DFT results

Compound; Case; Theory; Remark; log10 of the forward rate constant in s⁻¹ at 200 °C; log10 of the forward rate constant in s⁻¹ at 300 °C; log10 of the forward rate constant in s⁻¹ at 400 °C
reaction Rh(C2H4)2(acac)* → Rh(CH3C(O)CHC(CH2)O)(C2H4)2* + H* on Rh(111) precovered with 7.6 CO per nm²; 1.57 nm² cell, acac: acetylacetonate; harmonic transition-state theory on RPBE//rev-vdW-DF2; "may be too fast, as any rise to the separated fragments isn't counted; the reactant is unbound in this method, so this means little"; 6.9; 7.9; 8.7